First-principles data

When the dissociation of ZrOBr2 into ZrBr2 and O in the gas phase is calculated with ωB97M-V//ωB97X-D3(BJ) (remark: not checked against measurements), the bond strength (BDE, 0 K) is 7.56 eV. We ran HSE06 on r²SCAN+rVV10 geometries on Gd_Hf at the head-to-tail 90° (011) DW in o-HfO2 (Pca21) (a twin that exchanges b and c, by the operation (a,c,b), charge -1, defect at (0.5, 0.5, 0) of the non-polar parent's cell, one defect per 74 Å² of wall, wall moving with oxygen staying in its cation tetrahedron) (remark: not checked against measurements; the periodic cell distorts the wall's potential step; the wall slides freely from some places; no true barrier, as the top lies below an end in this method; uncorrected for its images' field, which can attract the wall) and found that its energy barrier for the domain wall to step through the defect in the easier direction is -0.010 eV and its Eb (wall step through the defect, harder direction) is 0.142 eV. We ran r2SCAN meta-GGA on an O atom (bonded to 3 Ga; 3.91 Å from the defect) at interstitial H (charge +1; as a hydroxyl; nearest metals Ga at 2.4 Å, Zn at 2.4 Å, Ga at 2.6 Å, Ga at 3.1 Å and Ga at 3.2 Å) in non-crystalline Ga-Zn oxide of metal composition Ga:Zn = 5:1 (remark: not checked against measurements; a learned potential made the glass; without the cell's charged background, about 0.2 eV higher per unit of positive charge; with the core hole its sign may differ) and found that its O 1s binding energy shift without final-state effects, relative to the O average in the defect-free film is 0.70 eV and its initial-state O 1s core-level binding energy shift relative to the same atom in the defect-free structure is 0.28 eV. We ran rev-vdW-DF2 on the reaction CHCHCCHC* → CCHCCHC* + H* on Ni(111) and found that its d(C–H) at the transition state for the bond being cleaved is 1.80 Å, its abs(ν_imag) at the TS, rigid slab is 719 cm-1, its net charge on the adsorbate at the saddle point (Bader partitioning) is -1.10 e and its ΔE_ZPE‡ for the forward reaction is -0.13 eV. We ran r2SCAN meta-GGA on an In atom (bonded to 4 O; to 5 O without the defect; 2.51 Å from the defect) at an O vacancy (charge 0; the missing O was bonded to 1 In, 2 Ga and 1 Zn; nearest metals Ga at 1.5 Å, Zn at 1.7 Å, Ga at 2.4 Å, In at 2.5 Å and In at 3.5 Å) in amorphous InGaZnO4 generated with a cooling rate of 270 K/ps (remark: not checked against measurements; a learned potential made the glass; with the core hole its sign may differ) and found that its In 1s binding energy shift without final-state effects, relative to the In average in the defect-free film is 0.27 eV and its initial-state In 1s core-level binding energy shift relative to the same atom in the defect-free structure is 0.19 eV. When nitrogen incorporated interstitially at the coincidence phase boundary between Si-terminated, (111)-oriented CoSi2 and (0001)-oriented ruthenium (one solute atom per 0.86 nm², matched at 7:13 surface cells, rotated by 5.2°, Ru strained by 2% and 2%) is calculated with DFT (PBEsol) (remark: not checked against measurements; an idealized interface, with no sites tried inside the Ru), the ground-state-site segregation energy from an interstitial site in bulk CoSi2 (negative if energetically favourable) is -1.03 eV. When the gas-phase reaction Al(iPr-amd)(CH3)2 → Al(CH3CH(CH2)NC(CH3)NCH(CH3)CH3)(CH3) + CH4 (iPr-amd: N,N'-diisopropylacetamidinate) is calculated with ωB97M-V//PBE0-D3(BJ) (remark: this method missed its lab check on main-group barriers), the one-step enthalpy of activation, 298 K is 284.5 kJ mol⁻¹. We ran r2SCAN meta-GGA on a defect pair of an O vacancy defect and F on the O site in alpha-Al2O3 (charge -1) (remark: leaves out electrons in basins with no nucleus) and found that its Bader charge of one Al atom 2.9 Å from the defect center is 2.46 e, its Bader charge of one O atom 3.0 Å from the defect center is -1.70 e, its Bader charge of one Al atom 3.1 Å from the defect center is 2.51 e, its Bader charge of one O atom 3.2 Å from the defect center is -1.67 e, its Bader charge of one Al atom 3.3 Å from the defect center is 1.28 e and its Bader charge of one O atom 3.5 Å from the defect center is -1.68 e. We ran LAK + Boltzmann transport with a constant mean free path on C15b MgCu4Sn (r2SCAN structure) (remark: the same calculation in r2SCAN missed its lab check; the mean Hall coefficient's sign depends on the scattering that is assumed) and found that its initial slope dρ_H/dB of the ordinary Hall resistivity at 295 K (negative if electron-like) is 3.48 ×10⁻¹⁰ m³/C. When gas-phase negative ion formation via e⁻ + SnFI3 → SnI3 + F⁻ is calculated with ωB97M-V//ωB97X-D3(BJ) (remark: not checked against measurements), the thermodynamic threshold energy at 0 K is 1.14 eV. We ran LAK on r²SCAN geometries on P-doped Si3Ge (P-4m2, 1.56% of Ge sites substituted, 1.9×10²⁰ cm⁻³) (ordered alloy, periodic array of neutral dopants, at the undoped r2SCAN lattice, no spin-orbit coupling) (remark: not checked against measurements) and found that its shift of the valence band maximum on doping, referenced to the host atomic cores is -0.011 eV, its valence-band-edge spectral weight after doping is 98 %, its projection of the VBM state onto P is 0.2 %, its ΔEC on doping (host-core aligned) is -0.035 eV, its CBM spectral weight is 98 % and its phosphorus character of the conduction band edge is 1.9 %. We ran r²SCAN+rVV10 on a free-standing (110) film of 12 cation layers cut from cubic (Fm-3m) ZrO2 (bare, held to its symmetry) (remark: the same calculation in HSE06 missed its lab check; keeps its phase only while its symmetry is held; the k-mesh can miss a band edge) and found that its ionization energy from the bulk VBM averaged over both surfaces is 5.62 eV. We ran transition-state theory on rev-vdW-DF2//r²SCAN+rVV10 on the etch step (*Si)(*SiH)2SiH + H2(g) → (*SiH)2SiH2 + *SiH (H2 breaking the Si-Si back bond) on Si(110) surface with each topmost Si atom bonded to one H atom (1.25 nm² cell) (remark: r2SCAN+rVV10 missed its lab check on barriers) and found that its common logarithm of the rate in s⁻¹ per empty site for crossing the barrier from the gas at 1 Torr and 25 °C is -40.0, its common logarithm of the rate in s⁻¹ per empty site for crossing the barrier from the gas at 1 Torr and 250 °C is -20.8 and its common logarithm of the rate in s⁻¹ per empty site for crossing the barrier from the gas at 1 Torr and 600 °C is -10.6. When an extra Ru atom in amorphous Nb2O5 (charge +1, Fermi level at mid-gap, mean over cells' lowest sites) is calculated with HSE06 on r²SCAN geometries (remark: not checked against measurements; a learned potential made the glass; charge or spin leaves the guest in some cells; an electronic state is unsure), the formation energy with μ_Ru set to the energy of an isolated Ru atom is -4.89 eV. When the reaction CH3CH2C* → CH3CHC* + H* on N/Ti-terminated TiN(100) is calculated with optB88-vdW//rev-vdW-DF2 (remark: not checked against measurements), the reaction energy relative to isolated adsorbed species, without coadsorbate interactions is 0.49 eV. When Be on the Ga site in monoclinic Ga2O3 (in its lowest form at each charge) is calculated with HSE06 hybrid DFT (remark: not checked against measurements), the P_min (q = -1, EF at VBM), lowest principal value of the elastic dipole tensor Pij (P > 0 for expansion) is -9.4 eV, the elastic dipole P_mid (intermediate eigenvalue, positive for outward expansion of the crystal), charge -1, EF = VBM is -8.7 eV and the largest principal value of the elastic dipole tensor in charge state -1 with the Fermi level at the VBM (positive for lattice expansion) is -6.6 eV. When the reaction AlCpI* → Al(Cp)* + I* on Al/Co-terminated CoAl(110) is calculated with optB88-vdW//rev-vdW-DF2 (remark: this method puts whole depositions too far uphill), the reaction energy relative to isolated adsorbed species, without coadsorbate interactions is -0.41 eV. We ran scalar-relativistic LDA on an isolated pair of neutral Ge and Ag atoms (lowest electronic state found, spin-unrestricted) (remark: unlike r2SCAN's) and found that its difference between the numbers of majority- and minority-spin electrons at 1.4 Å is 1 and its difference between the numbers of majority- and minority-spin electrons at 1.5 Å is 1. We ran r2SCAN meta-GGA on a Ga atom (bonded to 5 O; 3.90 Å from the defect) at an O vacancy holding one H (charge -1; as H on metal; the missing O was bonded to 3 In and 1 Zn; nearest metals In at 1.7 Å, In at 2.1 Å, In at 2.5 Å, In at 2.7 Å and Zn at 3.7 Å) in amorphous indium gallium zinc oxide with an atomic ratio of In:Ga:Zn = 3:1:2 (remark: not checked against measurements; a learned potential made the glass; it may ionize in a larger cell; metals trap two of the electrons, and in HSE06 such forms are almost never as stable as charge +1; without the cell's charged background, about 0.2 eV higher per unit of positive charge; with the core hole its sign may differ) and found that its Ga 1s binding energy shift without final-state effects, relative to the Ga average in the defect-free film is 0.07 eV and its initial-state Ga 1s core-level binding energy shift relative to the same atom in the defect-free structure is 0.01 eV. We ran a collision-limit estimate on ωB97M(2)//PBE0-D3(BJ) on the gas-phase reaction Sc(SiH3)Cl2 → ScCl2 + SiH3 (remark: not checked against measurements) and found that its log10 k∞ (s⁻¹), upper bound, 200 °C is -7.9, its log10 k∞ (s⁻¹), upper bound, 300 °C is -3.5 and its log10 k∞ (s⁻¹), upper bound, 400 °C is -0.5. When Al,Sc-codoped polar orthorhombic (Pca2_1) Hf0.5Zr0.5O2 with Al on 3.12% and Sc on 3.12% of the cation sites and compensating vacancies on 1.56% of the O sites (stress-free, one quasi-random Hf15Zr15AlScO63 cell) is calculated with r²SCAN+rVV10, the ρ is 7.942 g/cm3 and the effective polar optical phonon frequency is 304 cm-1. We ran ωB97M-V//r²SCAN+rVV10 on the reaction O-H* + Si(nPr)Cl3 → O-Si(nPr)Cl2* + HCl (first ligand exchange) on OH-terminated amorphous SiO2 (4.1 OH/nm²) (1.45 nm² cell) (remark: not checked against measurements; one patch of a glass that a learned potential made) and found that its precursor-state adsorption energy before reaction (negative = bound) is -0.88 eV, its reaction energy ΔE, separated reactants → separated products is -0.43 eV, its energy change from the separated reactants to the separated products, at the energetically preferred site found is -0.76 eV, its reaction energy ΔE, separated reactants → adsorbed products (before desorption) is -0.70 eV and its desorption energy of the volatile product is 0.27 eV. When the etch step (*Ge)GeF3 + HF(g) → *GeH + GeF4(g) (HF breaking the last Ge-Ge back bond; once the site has reacted with 2 F2) on (2×1)-reconstructed Ge(100) surface with each dimer atom capped by a single F (1.28 nm² cell) is calculated with r²SCAN+rVV10 (remark: its k-points omit Γ, so the gap may be too wide; may include the relief of strain in an etched pit), the E_HOMO − E_vac of the slab (after the step, any gaseous product desorbed) is -7.30 eV and the lowest unoccupied orbital energy ε_LUMO of the slab relative to E_vac (post-step, any volatile product removed) is -5.85 eV. When the elementary step CH2CH* → C2H2* + H* on the Si-terminated (011) surface of MnP-type RhSi (axes b < a < c) is calculated with rev-vdW-DF2 (remark: this method missed its lab check), the Ea from the adsorbed reactant is 1.10 eV.